First-principles data

Crystal & Symmetry & Case & Method & Remark & Result \\
\hline
MnCo4Al5(110) surface & P4/mmm & 6.0 Å thick film & DFT-r2SCAN & - & net magnetization 0.6 μB per atom \\
Ga3Al4BN8 & Cm & neutral vacancy on the aluminum sublattice (V(Al)) (site 3 of 3), 32-atom simulation cell, with respect to the elemental phases & DFT-PBEsol & doubtful: the cell, or its vacuum, may be too small for this result & formation energy E_f 7.5 eV \\
Ti4RuNi3Si4 & Pm & antimony incorporated on the silicon sublattice (Sb(Si)) (site 4 of 4), 1/8 substitution & SOGGA & - & density of states N(E) averaged over approximately EF ± 0.4 eV 0.675 states/eV per atom \\
FeCoAl2 & Fm-3m & - & SevenNet-0 (machine-learned potential) & - & V/N 12 Å3/atom \\